Task: estimate the DFT-r2SCAN result for a regular Ga-O bond near the interface of amorphous HfO2 on amorphous InGa3Zn2O8 (1.6 Å into the amorphous InGa3Zn2O8 from interface 2, total charge 0, reaction: among the atoms of Ga-O + H2, a step that breaks Ga-O, In-O, In-O, Hf-O, Hf-H and H-H and forms In-H, O-Hf and O-H) (remark: one path at one site in one model; a more direct path may be much lower; not checked against measurements).
Answer: saddle-point energy relative to the neutral site and H2 at infinite separation 2.03 eV

Q: What does r2SCAN-D4/SMD//B3LYP-D4 give for Si-N bond breaking in silicon nitride (modeled by the cluster Si(NH2)3-NH2) by an aqueous etchant of HF plus H3PO4 (3 further explicit waters, etchant at 1 mol/L, its parts already together, associative path) (remark: this method missed its lab check; ωB97M-V's Si-N barriers are far below those from measured etch rates)?
A: The largest free energy barrier at 25 °C measured from the reactants or any preceding on- or off-pathway minimum is 109.3 kJ/mol and the log10 of the per-bond transition state theory rate in s⁻¹ at 25 °C with 1 M preformed etchant complex is -6.4.

Q: What does r2SCAN-D4/SMD//B3LYP-D4 give for the Ti(OH)3-OSi(OH)3 + HF2⁻ reaction in water (Ti–O bond breaking, Ti silicate cluster model) (3 further explicit waters, etchant at 1 mol/L, a path on which the metal first binds the new group) (remark: this method missed its lab check; the change with temperature is unreliable; the metal has fewer neighbors than in many solids, so may react far more easily than its film; the metal may hold too few waters; ωB97M-V's barriers on metals are below measured ones; forms with a further bridge, which can be much lower, were left out)?
A: The base-10 logarithm of the per-bond Eyring rate in s⁻¹ at 80 °C and an etchant concentration of 1 mol L⁻¹ is 6.4.

Q: What does optB88-vdW//r2SCAN+rVV10 give for the reaction O-H* + Ru(tmm)(CO)3 → O-Ru(CO)3(tmm·H)* (Ru(tmm)(CO)3 = tricarbonyl(trimethylenemethane)ruthenium) at a full inhibitor layer of aniline (bound by aniline + OH* → C6H6N* + H2O; 2.7 per nm²) on amorphous TiO2 film surface with an areal OH density of 4.1/nm² (1.46 nm² cell) (remark: not checked against measurements; an unconfirmed saddle; one patch of a glass that a learned potential made)?
A: The energy of the transition state with respect to the separated reactants is 0.45 eV, the activation barrier relative to the adsorbed state is 1.54 eV and the shift of the transition-state energy by the inhibitor, inhibited less uninhibited surface, each at its best site is 0.35 eV.